DFT results

Compound & Theory & Remark & 300 K min. thermal conductivity (Cahill-Pohl) [W/m·K] & High-temperature k$_{min}$ from the Cahill model [W/m·K] & Longitudinal speed of sound [km/s] & v$_T$ [km/s] \\
\hline
glassy SiC:H (18 at.% Si, 57 at.% C and 25 at.% H, ρ = 2.700 g/cm³) & r2SCAN+rVV10 & a learned potential made the glass; the glass is under strong stress & 1.9 & 3.5 & 11.2 & 6.35 \\
amorphous As14Se59Te27 & r2SCAN+rVV10 & a learned potential made the glass; its conductivities tend to be high & 0.24 & 0.24 & 2.08 & 1.10 \\
glassy Hf$_{22}$Zr$_{11.3}$O$_{66.7}$ & r2SCAN+rVV10 & a learned potential made the glass & 0.93 & 1.0 & 4.99 & 2.56 \\
glassy In$_{21.8}$Sn$_{15.2}$O$_{63}$ & r2SCAN+rVV10 & a learned potential made the glass & 0.91 & 1.0 & 5.08 & 2.55 \\